Computed values

- H at an interstitial site in amorphous In-Sc oxide (In:Sc = 5:1 at. ratio), avg. over sites: DD-PBE0 (remark: a learned potential made the glass; not checked against measurements; leaves out levels buried in the valence band, so may be too shallow; some of its traps are shallow in r2SCAN, and may ionise in a larger cell) filled defect level E$_{d}$ − E$_{CBM}$ (Kohn-Sham), charge -1, as a hydroxyl beside two trapped electrons -1.48 eV
- amorphous In-Ga-Zn oxide (In:Ga:Zn = 1:3:2), O atom (neighbours Ga at 1.82 Å (which has 4 O), Ga at 1.87 Å (4 O), In at 2.15 Å (5 O)), defect-free, quenched sample 7, 1 eV broadening, energy scale calibrated to ZnO's measured peak: r²SCAN with a full core hole (remark: not checked against measurements; a learned potential made the glass) σ$_{peak}$ (O K-edge absorption, 1st of 3 peaks) 1.13 Mb, O K-edge XAS intensity at the top of peak 2 of 3 (as a cross section) 0.85 Mb, O K-edge NEXAFS cross section at the 3rd of 3 maxima 0.43 Mb
- amorphous InGaZnO_x (In/Ga/Zn molar ratio 4/1/1), O atom (bonded to 2 In and 2 Zn; to 2 In and 1 Zn without the defect; 2.90 Å from the defect) at an O vacancy holding two H (charge +2; as one H on metal and a hydroxyl; the missing O was bonded to 3 In and 1 Zn; nearest metals In at 2.1 Å, In at 2.3 Å, Zn at 2.3 Å, In at 2.6 Å and Ga at 3.3 Å): HSE06 on r²SCAN geometries (remark: such values missed their lab check; a learned potential made the glass; the sign means little, as η is near 1) NQCC C_Q for ¹⁷O 2.37 MHz
- β-Si3N4(0001) with 6.0 F and 6.0 NH per nm², etch step (*N)2(*NH)SiF + H2O(g) → (*N)(*NH)SiF(OH) + *NH (H2O breaking the Si-N back bond (to *N)), 1.50 nm² cell: HSE06-D3(BJ)//r²SCAN+rVV10 (remark: r2SCAN+rVV10 missed its lab check on barriers) activation energy from the adsorbed state 1.83 eV, TS energy relative to isolated reactants 1.44 eV, backward barrier 0.66 eV
- P at the [1$\bar{1}$0] Σ19 (331) symmetric tilt GB in fcc Cu, replacing Cu, 3.59 solute atoms per nm²: r²SCAN + Landauer transport (remark: this method missed its lab check on pure metals' clean boundaries; may not be converged) solute contribution to the specific grain boundary resistance 0.196 fΩ m², areal resistance 0.450 fΩ m², average probability of electron reflection 34.2 %, Landauer–Büttiker conductance per unit area 0.7601 ×10¹⁵ S/m²
- anatase TiO2 with 4 Mg for Ti and 8 Sb for Ti in 12 formula units, lowest arrangement found, stress-free, space group Cm, the ideal anatase cell's axes a ≤ b, single domain at 0 K and fixed strain: DFT (LDA) (remark: the same calculation in r2SCAN+rVV10 missed its lab check) secant permittivity along b between ±1 MV/cm 9.70, induced polarization ΔP along b at E = 1 MV/cm 0.77 μC cm⁻², W$_{st}$ (1 MV/cm, E ∥ b) 0.38 J/cm³
- amorphous gallium zinc oxide with an atomic Ga:Zn ratio of 2:1, Zn atom (bonded to 4 O at 1.95 to 2.09 Å), quenched, defect-free, sample ID 4: LAK on r²SCAN geometries (remark: such values missed their lab check; a learned potential made the glass) C_Q(⁶⁷Zn) 13.4 MHz
- gaseous InHMe2, name: hydridodimethylindium: binary-encounter-Bethe (BEB) theory on G0W0 levels//ωB97X-D3(BJ) (remark: not checked against measurements) k$_{ion}$ (Maxwellian electrons, k$_{BT}$ = 2 eV) 3.6e-16 m³/s, k$_{ion}$ (Maxwellian electrons, k$_{BT}$ = 3 eV) 2.8e-15 m³/s, k$_{ion}$ (Maxwellian electrons, k$_{BT}$ = 5 eV) 1.7e-14 m³/s, k$_{ion}$ (Maxwellian electrons, k$_{BT}$ = 10 eV) 8.4e-14 m³/s